According to r2SCAN+rVV10, the 119Sn Mössbauer spectrum of Sn4Te3Se (P2/c) has an average isomer shift relative to CaSnO$_3$ or SnO$_2$ of 3.52 mm/s.
At the r2SCAN level, the 119Sn Mössbauer parameters of YNiSn$_4$ (Cmmm, no. 65) shows an average isomer shift relative to CaSnO$_3$ or SnO$_2$ of 2.07 mm/s.
According to r2SCAN, the 119Sn Mössbauer parameters of Sc$_7$Sn$_3$N$_2$ (I4/mmm, no. 139) has an average isomer shift relative to CaSnO$_3$ or SnO$_2$ of 1.71 mm/s.
At the r2SCAN level, the 119Sn Mössbauer parameters of Sr$_2$ScPd$_4$Sn$_3$ (P$\bar{4}$m2, no. 115) shows an average isomer shift relative to CaSnO$_3$ or SnO$_2$ of 1.74 mm/s.